At the PBEsol level, NaMgBN₂ (I4̄m2) (-2.25% uniaxial strain along [001]) shows an E_strained − E_unstrained of 1.634 meV/atom and a stress along the uniaxial loading direction (positive for tension) of -1.518 GPa.

At the optPBE-vdW level, BSiPN₄ (R3) (+3% biaxial strain in the (10-10) plane) shows an E_strained − E_unstrained of 28.55 meV/atom and an average in-plane stress (tensile positive) of 12.46 GPa.

According to vdW-DF2, Ba₅P₄ (Cmce) (+3% biaxial strain in the (001) plane, other dimensions held) has an E_strained − E_unstrained of 14.73 meV/atom and an average in-plane stress (tensile positive) of 2.173 GPa.

According to PBEsol, InGaZnO₄ (R3m) (+0.5% biaxial strain in the (10-10) plane) has an E_strained − E_unstrained of 0.268 meV/atom and an average in-plane stress (tensile positive) of 1.182 GPa.

At the r²SCAN level, HfTi2SiC4 (P3m1) (-0.8% biaxial strain in the (0001) plane) shows an E_strained − E_unstrained of 1.435 meV/atom and an average in-plane stress (tensile positive) of -2.238 GPa.

According to SevenNet-0 (machine-learned potential), Sr2MnO3 (Immm) (-0.5% uniaxial strain along [010]) has an E_strained − E_unstrained of 0.148 meV/atom and a stress along the uniaxial loading direction (positive for tension) of -0.604 GPa.

According to LDA, Ge₃SeTe₂ (P3m1) (+1.2% biaxial strain in the (0001) plane) has an E_strained − E_unstrained of 2.434 meV/atom and an average in-plane stress (tensile positive) of 1.309 GPa.

At the LDA level, MgHg₅Se₄Te₂ (P3m1) (-2% biaxial strain in the (0001) plane) shows an E_strained − E_unstrained of 6.358 meV/atom and an average in-plane stress (tensile positive) of -1.691 GPa.